formula & space group & method & Voigt–Reuss–Hill shear modulus [GPa] & VRH Young's modulus [GPa] & second-order elastic constant C$_{11}$ [GPa] & second-order elastic constant C$_{12}$ [GPa] & second-order elastic constant C$_{13}$ [GPa] & second-order elastic constant C$_{33}$ [GPa] \\
\hline
tetragonal ZrTaAu$_{8}$ & P4/m, tetragonal & MACE-MPA-0 (machine-learned potential) & 33.98 & 95.04 & 193.4 & 134.9 & 141.0 & 183.5 \\
LiHoO2 & R-3m & DFT-PBEsol & 41.39 & 107.6 & 234.5 & 73.14 & 35.46 & 113.2 \\